Computed values

DFT-r2SCAN predicts that amorphous SnO2 with one added Cu atom (q = +1, mean over supercells) (remark: not checked against measurements; a learned potential made the glass; charge or spin leaves the guest in some cells; an electronic state is unsure; may be too low, as a lower state was found) has an Em for migration 10 Å away from the lowest-energy site of 2.38 eV.